Simulation summary

LiInTe₂ [P-3m1, trigonal]
functional: LDA
bulk modulus B: 39 GPa

Bi₂InSe₄Cl [C2/m, monoclinic]
functional: r²SCAN
remark: doubtful: it relaxed to a cell whose proportions differ from the given one's by over 8%
bulk modulus B: 27 GPa

ZrCo₃B [Pm-3m, cubic]
functional: HSE12s
bulk modulus B: 247 GPa

In₄GaP₅ [Imm2, orthorhombic]
functional: GGA-PBEsol
bulk modulus B: 70 GPa